DFT (r2SCAN) run on amorphous mixed oxide of indium, gallium and zinc in the atomic proportions 2:3:1, O atom (bonded to 1 Ga and 3 Zn; 3.22 Å from the defect) at interstitial H (charge -1; as a hydroxyl; nearest metals Zn at 2.4 Å, Zn at 2.5 Å, In at 2.6 Å, Ga at 2.9 Å and Ga at 3.3 Å) (remark: not checked against measurements; a learned potential made the glass; metals trap two of the electrons, and in HSE06 such forms are almost never as stable as charge +1; includes a lasting rearrangement of the glass; without the cell's charged background, about 0.2 eV higher per unit of positive charge; with the core hole its sign may differ) finished: initial-state O 1s core-level binding energy shift relative to the O average in the defect-free film = 0.48 eV, change in the atom's initial-state O 1s binding energy on introducing the defect = -0.12 eV
r²SCAN+rVV10 run on hydroxylated HfO₂ (monoclinic) (-111), 2.3 terminal + 2.3 bridging OH/nm^2, reaction O-H* + O-Hf(OtBu)3* → (O)2Hf(OtBu)2* + tBuOH (later ligand exchange; following O-H* + Hf(OtBu)4 → O-Hf(OtBu)3* + tBuOH; the grafted Hf is bonded to two O of the surface), periodic surface cell, 1.31 nm² (remark: not checked against measurements) finished: ΔEr at the best site identified, products at infinite separation = 1.92 eV
DFT (r2SCAN) run on an extra V atom in amorphous Ti35Al15N50, relaxed from the largest voids, mean over sites (remark: this method missed its lab check; a learned potential made the glass; a lower path may be missing; other atoms move most in some hops; single hops understate the barrier to diffusion) finished: lowest single-hop migration barrier = 1.57 eV, solution energy at the transition state of the lowest-barrier hop (bulk V reference) = 1.88 eV
rev-vdW-DF2 run on N transfer from adsorbed N₂O to the surface, leaving adsorbed NO, on Rh(111) already bearing 1.9 MeCp ligands per square nanometer, cell cross-section 1.57 nm^2 (remark: this method missed its lab check on clean surfaces' barriers; the clean surface's cell may differ in width) finished: ΔETS relative to the clean surface (gas-phase reference for both) = -0.10 eV
HSE06 on r²SCAN+rVV10 geometries run on Ge/Ti co-doped orthorhombic Pbcn Hf₀.₅Zr₀.₅O₂ with 3.12% Ge and 3.12% Ti on the cation sites, fully relaxed, single Hf₁₅Zr₁₅GeTiO₆₄ SQS (remark: not checked against measurements) finished: HOMO offset relative to the polar orthorhombic Pca2_1 phase, with levels aligned at the anions = -0.35 eV, CBM position referenced to the CBM of the polar Pca21 phase, using anion alignment = 0.24 eV
r²SCAN+rVV10//rev-vdW-DF2 run on elementary step MoOCl₄* → MoCl₄* + O* on Al-covered Mo(321) with 5.4 preadsorbed Al atoms per nm², cell cross-section 1.11 nm^2 (remark: the same calculation in rev-vdW-DF2 missed its lab check on clean surfaces' barriers) finished: ETS relative to the gas-phase reactant = -5.13 eV
ωB97M-V/SMD//B3LYP-D4 run on the aqueous cleavage of the Si-N bond of Si(OH)-NH at a corner of the cage Si4(NH)6, whose other corners bear H (a cluster model of silicon nitride) by HF, 3 further explicit waters, etchant at 1 mol/L, an alternative to the lowest path found, associative path (remark: this method missed its lab check; ωB97M-V's Si-N barriers are far below those from measured etch rates) finished: largest free energy barrier at 25 °C measured from the reactants or any preceding minimum = 20.1 kJ mol⁻¹
r²SCAN+rVV10 run on GeSe₂ in non-crystalline form, one Xe atom, most stable site in a single supercell, center 3.58 Å from the nearest unperturbed host atom, shortest guest–host distance d(Xe–Se) = 3.75 Å, static (remark: a learned potential made the glass) finished: maximum guest harmonic frequency in the frozen-host approximation = 50 cm-1, 2nd highest harmonic frequency of the guest (host atoms fixed) = 40 cm-1, guest harm. vib. freq. (3rd highest, glass fixed) = 30 cm-1